When Mn₂Pt₉Au (space group P4/mmm, no. 123) is calculated with r²SCAN, the magnetisation is 0.61 T and the spin polarisation at Fermi level is 2 %. When HfZr₁₄Ti (space group Amm2, no. 38) is calculated with r²SCAN, the magnetisation is 0.031 T and the spin polarisation at Fermi level is 3 %. When KCr₅Se₈ (space group C2/m, no. 12) is calculated with r²SCAN, the magnetisation is 0.57 T. We ran r²SCAN on Ti₂Co₄GaGe (space group R3̄m, no. 166) and found that its magnetisation is 0.36 T and its spin polarisation at Fermi level is 100 %.